Simulation summary

Crystal  Space group  Functional  Remark  Result
MgZn4S5  P3m1  r2SCAN with HSE06 band edges  -  p-type pinning level above the valence band edge -0.14 eV
Rb2AgNbS4  Fddd  r2SCAN+rVV10 with HSE06 band edges  only lower bounds  p-type pinning level above the valence band edge 0.50 eV; EC − EF at the n-type dopability limit 0.81 eV
Sr3Al3Ge2SbO14  P321  r2SCAN with HSE06 band edges  only lower bounds  p-type pinning level above the valence band edge 1.67 eV; EC − EF at the n-type dopability limit 1.03 eV
pyrite-type magnesium ditelluride  -  r2SCAN+rVV10 with HSE06 band edges  -  p-type pinning level above the valence band edge -0.12 eV; EC − EF at the n-type dopability limit 0.42 eV
CdZnSe2  Pmn2_1  r2SCAN+rVV10 with HSE06 band edges  -  p-type pinning level above the valence band edge -0.45 eV; EC − EF at the n-type dopability limit -0.40 eV
MgCdZn2Te4  I-42m  r2SCAN+rVV10 with HSE06 band edges  -  p-type pinning level above the valence band edge -0.17 eV; EC − EF at the n-type dopability limit 0.23 eV
HP3-silicon(IV) sulfide  -  r2SCAN with HSE06 band edges  -  p-type pinning level above the valence band edge -0.09 eV; EC − EF at the n-type dopability limit -0.10 eV
InBr3 (indium tribromide)  R-3  r2SCAN+rVV10 with HSE06 band edges  only lower bounds  p-type pinning level above the valence band edge 0.43 eV; EC − EF at the n-type dopability limit -0.20 eV
rutile titanium(IV) oxide  P4_2/mnm  r2SCAN with HSE06 band edges  -  p-type pinning level above the valence band edge 1.24 eV; EC − EF at the n-type dopability limit -0.35 eV
MoTe2 (molybdenum(IV) telluride)  P-6m2  r2SCAN+rVV10 with HSE06 band edges  only lower bounds  p-type pinning level above the valence band edge -1.40 eV; EC − EF at the n-type dopability limit -0.39 eV
SrCa8As6  R-3  r2SCAN+rVV10 with HSE06 band edges  -  p-type pinning level above the valence band edge 0.19 eV; EC − EF at the n-type dopability limit 0.27 eV
Cs2Rb3Br5  C2/m  r2SCAN+rVV10 with HSE06 band edges  only lower bounds  p-type pinning level above the valence band edge 0.85 eV
Ca8AsP3I4  R-3m  r2SCAN+rVV10 with HSE06 band edges  -  p-type pinning level above the valence band edge 0.28 eV; EC − EF at the n-type dopability limit -0.46 eV
K2MgH4  I4/mmm  r2SCAN with HSE06 band edges  -  p-type pinning level above the valence band edge 1.99 eV; EC − EF at the n-type dopability limit 0.32 eV
8H-SiC  P63mc  r2SCAN with HSE06 band edges  only lower bounds  p-type pinning level above the valence band edge -0.64 eV; EC − EF at the n-type dopability limit -1.82 eV
Cs2O2 (caesium peroxide)  Immm  r2SCAN+rVV10 with HSE06 band edges  only lower bounds  p-type pinning level above the valence band edge -0.45 eV; EC − EF at the n-type dopability limit 1.06 eV